{"formula": "rhombohedral LaAlO3", "sg": "R-3c", "case": "Cu on Al's site, charge +2", "xc": "DFT-r2SCAN", "remark": "such values missed their lab check, which had only other elements; the ground state's spin is unsure", "initial-state La 3d BE shift vs. the perfect crystal (avg. of 8 atoms, 3.3 Å from defect center) [eV]": 0.17, "initial-state Al 2p BE shift vs. pristine bulk (one atom, 3.8 Å from defect center) [eV]": 0.32, "initial-state Al 2p BE shift vs. pristine bulk (one atom, 3.9 Å from defect center) [eV]": 0.32}